DFT results

According to HSE06, the (110) surface of AgBSe2 in I-42d (4.0 Å film) has a γ_surf of 0.1 J m⁻².
According to r2SCAN, a neutral V_{As} center in GaAl3N3As in No. 156 (32-atom cell) has a DOS within ~0.4 eV of EF of 0.132 states/eV per atom.
At the r2SCAN+SOC level, an In_{Ga} center in chalcopyrite silver gallium telluride (1 in 8) (remark: doubtful: it includes the strain energy of another functional's geometry) shows a substitution energy of -0.1 eV.
At the r2SCAN level, Al substituting for Ge in LaAu3Ge in P1 (1 in 7) (remark: doubtful: it includes the strain energy of another functional's geometry) shows a substitution energy of -0.4 eV.
According to HSEsol, a (110)-oriented surface of BaO6Br2 in No. 15 (12.3 Å film) (remark: doubtful: it includes the strain energy of another functional's geometry) has a γ_surf of 0.3 J m⁻².
At the r2SCAN level, a (001)-oriented surface of lithia (Li2O) in No. 136 (13.8 Å film) shows a conduction band minimum below the vacuum level of 1.4 eV.
According to MS-B86bl, a (10-10)-oriented surface of ZrRuAl in No. 189 (14.7 Å film) (remark: doubtful: it includes the strain energy of another functional's geometry) has a γ_surf of 1.9 J m⁻².
At the HSE06 level, a (010)-oriented surface of Fe4ZnGa in No. 12 (6.0 Å film) shows a vacuum work function of 4.6 eV.